Ni$_{4}$B$_{3}$ (3 1 1) surface [Pnma], ISPIN = 1 | r2SCAN meta-GGA | work function 5.02 eV
Pt$_{5}$SrSi$_{2}$ (1 2 1) surface [Immm] | r2SCAN meta-GGA | work function 4.35 eV